r²SCAN+rVV10 predicts that AuSmSb$_2$ (space group P4/nmm) has an electronic density of states at the Fermi level N(E$_F$) of 0.30 per eV per atom. DFT-r2SCAN gives Ba2GaTaO6 (space group Fm-3m) a bulk modulus K of 172 GPa. r²SCAN+U predicts that CoBa$_2$B$_6$O$_{12}$ (space group R$\bar{3}$) has an on-site magnetic moment m_Co of 2.67 μ_B. r²SCAN+rVV10 predicts that HgBiRbTe$_3$ (space group Cmcm) has a Rb 4p electron count per atom (filled states) of 6.0, an occupied Rb 4p band centre relative to the VBM of -11.06 eV, a Bi 6s electron count per atom (filled states) of 2.0, an occupied Bi 6s band centre relative to the VBM of -10.52 eV, a Bi 6p electron count per atom (filled states) of 2.5 and a Hg 5d electron count per atom (filled states) of 10. DFT-r2SCAN predicts that Pt$_2$NiGe$_3$ (space group C2/m) has an electronic density of states at the Fermi level N(E$_F$) of 0.38 per eV per atom. DFT-r2SCAN predicts that AgPt$_4$Ba$_2$Sb$_3$ (space group P$\bar{4}$m2) has a partial DOS of Ba 5d states at E$_F$ per eV and Ba atom of 0.39, a partial DOS of Pt 5d states at E$_F$ per eV and Pt atom of 0.33, a partial DOS of Ag 4d states at E$_F$ per eV and Ag atom of 0.052, a partial DOS of Sb 5s states at E$_F$ per eV and Sb atom of 0.034 and a partial DOS of Sb 5p states at E$_F$ per eV and Sb atom of 0.45. DFT-r2SCAN predicts that GaCu$_{11}$La (space group C2/m) has an unscreened free-carrier plasma energy ħω_p of 4.36 eV, a minimum unscreened plasma energy over polarizations of 3.59 eV, a lowest bulk plasmon energy of 12.41 eV, a −ε$_1$/ε$_2$ at 633 nm of 0.81, a total solar absorptance of an opaque surface of 30 % and a luminous transmittance T$_{lum}$ for a 10 nm thin film of 30 %. DFT-r2SCAN gives BiTi$_8$Sb$_2$ (space group C2/m) a Ti 3d electron count per atom (filled states) of 3.0, a mean energy of the filled titanium 3d states measured from the Fermi level of -1.41 eV, a Bi 6s electron count per atom (filled states) of 1.6, a mean energy of the filled bismuth 6s states measured from the Fermi level of -12.10 eV, a Bi 6p electron count per atom (filled states) of 3.8 and a mean energy of the filled bismuth 6p states measured from the Fermi level of -3.98 eV. r²SCAN+rVV10 predicts that Cr$_3$GaZn$_2$Te$_8$ (space group R$\bar{3}$m) has a ratio of bulk modulus to shear modulus of 2.10, a speed of longitudinal sound waves of 3.94 km/s, a transverse speed of sound of 2.13 km/s, an average elastic wave velocity v$_m$ of 2.38 km/s, a Θ$_D$ of 238 K and a minimum lattice thermal conductivity of 0.51 W/m·K. r²SCAN+rVV10 gives Bi5S8 (space group F-43m) a cell volume per atom of 29.7 Å³/atom. r²SCAN+rVV10 predicts that NpPbNaBr$_6$ (space group P$\bar{3}$1c) has a magnetization M of 0.44 μB per atom. DFT-r2SCAN predicts that FrSF$_5$ (space group Pnma) has a cell volume per atom of 19.9 Å³/atom.